Simulation summary

NiPdZn4 (C2/m) was studied in r2SCAN, where its wavelength at the reflectance minimum equals 440 nm and its reflectance at the dip equals 53 %.

Within r2SCAN+rVV10, Sr4Bi3 (I-43d) is found to have a wavelength at the reflectance minimum of 410 nm and a reflectance at the dip of 33 %.